Calculated properties

ωB97M-V//ωB97X-D3(BJ) predicts that the gas-phase dissociative electron attachment e⁻ + Si(NC4H8) → Si⁻ + NC4H8 (ligand: pyrrolidino) (remark: not checked against measurements) has a thermodynamic energy threshold E_thr at 0 K of 2.60 eV.